Calculated properties

Calculations on a perovskite cell of 8 SrTiO3 units with 4 of its strontium atoms replaced by calcium (one quasi-random cell, (001) film at +1% biaxial strain, space group Pm) with r²SCAN+rVV10 (remark: not checked against measurements; for one orientation of the dopants) yield an ECoN(Ca) of 8.1, a largest deviation of Ca from its ideal lattice site of 0.51 Å, an average distance from Ti to its bonded neighbors of 1.938 Å, a minimum Ti bond distance d_min of 1.817 Å, an ECoN(Ti) of 5.5 and a largest deviation of Ti from its ideal lattice site of 0.20 Å.